{"compound": "Ta2N (110)", "space_group": "I4_1/amd, #141", "system": "4.6 Å slab", "method": "MACE-MPA-0 (machine-learned potential)", "surface energy [J m-2]": 2.33}
{"compound": "Sn6CuAu5 (10-10)", "space_group": "P-3m1, #164", "system": "11.4 Å slab", "method": "GGA-PBE", "surface energy [J m-2]": 0.59}
{"compound": "ordered K0.5Na0.5I (11-20)", "space_group": "R-3m, #166", "system": "7.1 Å slab", "method": "PW91", "remark": "doubtful: it includes the strain energy of another functional's geometry", "surface energy [J m-2]": 0.22}
{"compound": "low quartz (SiO2)", "system": "(0001) face, 11.0 Å slab", "method": "r²SCAN", "remark": "doubtful: it includes the strain energy of another functional's geometry", "surface energy [J m-2]": 2.51, "expt.": "SiO2 (quartz, P3121): mean surface energy = 0.78 J/m² (powder)"}
{"compound": "B20 CoSi", "space_group": "P213", "system": "(001) surface, 11.1 Å film", "method": "CHGNet 0.3.0 (machine-learned potential)", "surface energy [J m-2]": 0.93}
{"compound": "Cd2SSe", "space_group": "R-3m", "system": "(11-20) surface, 8.0 Å film", "method": "optB86b-vdW", "remark": "doubtful: it includes the strain energy of another functional's geometry", "surface energy [J m-2]": 0.69}
{"compound": "Ni3Pd2 (001)", "space_group": "Immm, #71", "system": "6.8 Å slab", "method": "GGA-PBE", "surface energy [J m-2]": 1.55}
{"compound": "ordered Mg0.5Zn0.5Se (11-20)", "space_group": "R3m, #160", "system": "8.2 Å slab", "method": "SevenNet-l3i5+D3(BJ) (machine-learned potential)", "surface energy [J m-2]": 0.61}
{"compound": "PbF2 (111)", "space_group": "Fm-3m, #225", "system": "6.9 Å slab", "method": "DFT-LDA", "remark": "doubtful: it includes the strain energy of another functional's geometry", "surface energy [J m-2]": 0.30}
{"compound": "molybdomenite (PbSeO3)", "system": "(001) face, 19.2 Å slab", "method": "GGA-PBE", "remark": "doubtful: the cells may differ in a second way, such as a distortion that only some of them made, so their differences needn't come from the stated change", "surface energy [J m-2]": 0.08}
{"compound": "L10 PtFe (110)", "space_group": "P4/mmm, #123", "system": "9.5 Å slab", "method": "EAM (force field)", "surface energy [J m-2]": 2.68}
{"compound": "Nb2WCN2", "space_group": "Amm2", "system": "(010) surface, 5.9 Å film", "method": "GGA-PBEsol", "surface energy [J m-2]": 3.13}
{"compound": "As2Sb2S3Te3 (010)", "space_group": "C2/m, #12", "system": "6.0 Å slab", "method": "r²SCAN", "remark": "doubtful: it includes the strain energy of another functional's geometry", "surface energy [J m-2]": 0.29}
{"compound": "AgZr2 (001)", "space_group": "I4/mmm, #139", "system": "6.1 Å slab", "method": "EAM (force field)", "surface energy [J m-2]": 1.95}
{"compound": "ordered Al0.5Ga0.5N (11-20)", "space_group": "P3m1, #156", "system": "6.3 Å slab", "method": "PET-OMat-S (machine-learned potential)", "surface energy [J m-2]": 1.93}
{"compound": "Ga3PAs2 (010)", "space_group": "Imm2, #44", "system": "12.0 Å slab", "method": "DFT-LDA", "remark": "doubtful: it includes the strain energy of another functional's geometry", "surface energy [J m-2]": 0.80}
{"compound": "TiSiGe (110)", "space_group": "F222, #22", "system": "6.3 Å slab", "method": "CHGNet 0.3.0 (machine-learned potential)", "surface energy [J m-2]": 0.68}
{"compound": "In3P2As (11-20)", "space_group": "P3m1, #156", "system": "10.5 Å slab", "method": "DFT-LDA", "remark": "doubtful: it includes the strain energy of another functional's geometry", "surface energy [J m-2]": 0.72}
{"compound": "Mg2CdO3", "space_group": "P-3m1", "system": "(10-10) surface, 8.1 Å film", "method": "r²SCAN", "surface energy [J m-2]": 2.59}
{"compound": "InAgTe2 (11-20)", "space_group": "R3m, #160", "system": "4.7 Å slab", "method": "GGA-PBE", "surface energy [J m-2]": 0.14}
{"compound": "Ni (001)", "space_group": "Fm-3m, #225", "system": "10.5 Å slab", "method": "GGA-PBE", "surface energy [J m-2]": 2.19, "expt.": "Ni (Fm-3m): mean surface energy = 2.3 J/m²"}
{"compound": "FeMnB8 (110)", "space_group": "P2/m, #10", "system": "7.5 Å slab", "method": "GGA-PBE", "surface energy [J m-2]": 1.76}
{"compound": "Ni2CaP2 (100)", "space_group": "I4/mmm, #139", "system": "3.9 Å slab", "method": "GGA-PBE", "remark": "doubtful: it includes the strain energy of another functional's geometry", "surface energy [J m-2]": 1.07}
{"compound": "ordered W0.5Mo0.5Si2 (100)", "space_group": "C2/m, #12", "system": "11.7 Å slab", "method": "MACE-MPA-0 (machine-learned potential)", "surface energy [J m-2]": 2.24}